Q: What does MACE-MPA-0 (machine-learned potential) give for Ti2Co2In in P4/mbm?
A: The shear modulus (Hill average) is 45.57 GPa, the Young's modulus (Hill average) is 122.3 GPa, the elastic constant C11 is 186.0 GPa, the elastic constant C12 is 122.1 GPa, the elastic constant C13 is 87.90 GPa and the elastic constant C33 is 197.2 GPa.